First-principles data

| formula | symmetry | case | method | remark | result |
|---|---|---|---|---|---|
| KTiOSe | Pmm2, orthorhombic | ε_biax = +0.75% in the (100) plane | SCAN | - | net magnetic moment μ 0.2 μB per atom |
| Fe5Co6Pt2Ni | P4mm, tetragonal | - | EAM (force field) | - | c44 126.0 GPa |
| TiVO4 | P-42_1m, tetragonal | - | r²SCAN | doubtful: it includes the strain energy of another functional's geometry | ΔHf -3.0 eV atom⁻¹ |
| thortveitite-type Cu2As2O7 | - | - | LDA | - | average DOS within approximately ±0.4 eV of the Fermi level 0.395 states/eV per atom; largest local magnetic moment (spin contribution) 0.000 μB |
| Ge2N2O | Imm2, orthorhombic | under uniaxial strain of -3% in the [010] direction | PET-MAD-S 1.6 (machine-learned potential) | - | total energy per atom referenced to zero strain 6.222 meV/atom; uniaxial stress (+ tensile, − compressive) -4.762 GPa |
| CuAu-ordered InGaP2 | - | - | GGA-PBE | - | average volume per atom 24 Å³ per atom |
| WS2 | - | freestanding sheet | HSE06@PBE | - | theoretical minimum direct energy gap 2.323 eV |
| cubic perovskite SrHfO3 | - | under uniaxial strain of +0.8% in the [110] direction | SevenNet-0 (machine-learned potential) | - | total energy per atom referenced to zero strain 0.636 meV/atom; uniaxial stress (+ tensile, − compressive) 1.798 GPa |